Simulation summary

r2SCAN predicts that monoclinic scandium hafnium nitride (Sc2HfN) in C2/m, no. 12 has a D_calc of 6.75 g/cm^3, a ΔE vs. competing phases of 16 meV per atom and a total DOS at the Fermi energy of 0.47 per eV per atom.